Calculated properties

With PBEsol on r2SCAN geometries, we obtain for an extra Ta atom in amorphous ZrB2 (relaxed from the largest voids, mean over sites) (remark: the same calculation in r2SCAN missed its lab check; a learned potential made the glass; other atoms move most in some hops; single hops understate the barrier to diffusion) a barrier of the easiest single hop of 2.75 eV and a solution energy at the easiest hop's saddle (against bulk Ta) of 3.02 eV.
With RPBE on r2SCAN geometries, we obtain for an Ti atom dissolved interstitially in amorphous W₆₄B₂₀N₁₆ (geometry-optimized from the largest cavities, site average) (remark: the same calculation in r2SCAN missed its lab check; a learned potential made the glass; the glass settled further at some sites; some hops don't start from their lowest state; single hops understate the barrier to diffusion) a barrier of the easiest single hop of 2.06 eV and a solution energy at the easiest hop's saddle (against bulk Ti) of 1.27 eV.
With PBEsol on r2SCAN geometries, we obtain for an Pt atom dissolved interstitially in amorphous Pd₈₀Si₂₀ (geometry-optimized from the largest cavities, site average) (remark: the same calculation in r2SCAN missed its lab check; a learned potential made the glass; some hops end in hardly any well; single hops understate the barrier to diffusion) a barrier of the easiest single hop of 0.90 eV.
Calculations on an In atom dissolved interstitially in amorphous Ti₃₈B₂₅N₃₇ (geometry-optimized from the largest cavities, site average) with PBEsol on r2SCAN geometries (remark: the same calculation in r2SCAN missed its lab check; a learned potential made the glass; single hops understate the barrier to diffusion) yield a barrier of the easiest single hop of 1.91 eV and a solution energy at the easiest hop's saddle (against bulk In) of 3.52 eV.
With r2SCAN, we obtain for an extra La atom in amorphous NbN (relaxed from the largest voids, mean over sites) (remark: this method missed its lab check; a learned potential made the glass; other atoms move most in some hops; single hops understate the barrier to diffusion) a barrier of the easiest single hop of 1.78 eV.
With r2SCAN, we obtain for an V atom dissolved interstitially in amorphous W₄N (geometry-optimized from the largest cavities, site average) (remark: this method missed its lab check; a learned potential made the glass; some hops end in hardly any well; single hops understate the barrier to diffusion) a barrier of the easiest single hop of 1.72 eV and a solution energy at the easiest hop's saddle (against bulk V) of 1.72 eV.
With r2SCAN, we obtain for an extra Hf atom in amorphous Pd80Si20 (relaxed from the largest voids, mean over sites) (remark: this method missed its lab check; a learned potential made the glass; other atoms move most in some hops; single hops understate the barrier to diffusion) a barrier of the easiest single hop of 0.99 eV.
With PBEsol on r2SCAN geometries, we obtain for an W atom dissolved interstitially in amorphous Ni₅₀Zr₅₀ (geometry-optimized from the largest cavities, site average) (remark: the same calculation in r2SCAN missed its lab check; a learned potential made the glass; single hops understate the barrier to diffusion) a barrier of the easiest single hop of 1.24 eV.